| compound | case | method | remark | tensile surface stress along the 9.17 Å in-plane lattice vector (compression negative) [N/m] | surface stress component perpendicular to the 9.17 Å axis (positive in tension) [N/m] | abs. shear surface stress (along the 9.17 Å cell axis) [N/m] |
|---|---|---|---|---|---|---|
| a free-standing (101) film of 6 cation layers cut from rutile (P42/mnm) TiO2 | 2×1 cell, with 2 × (O added as a peroxide) on each face per 50 Å² cell | r2SCAN+rVV10 | not checked against measurements | 2.88 | 2.41 | 0.13 |